crystal; space group; case; theory; theoretical minimum direct band gap [eV]
SrLaGaO₄; I4mm; (110) biaxial strain, ε = +0.75%; HSE06@PBE; 5.416
SiP2O7; P63/m; +1.5% biaxial strain in the (0001) plane; PBE+D3(BJ); 5.971
CdCuF3; P2/m; -; revPBE; 1.192
In₂GaAlN₄; I4̄; (001) biaxial strain, ε = +1.5%; PBE0@PBE; 2.507
LiAg₃H₄F₈; R3̄m; -; PBE0@PBE; 4.709
SnGeTi₂O₈; P3; at 1.5 GPa; HSEsol; 5.440
In₃B₅N₈; C2; -; HSE06@PBE; 3.376
Hg₄GaVO₈; F222; +3.6% shear deformation between [001] and [010]; PBE+D3(BJ); 0.855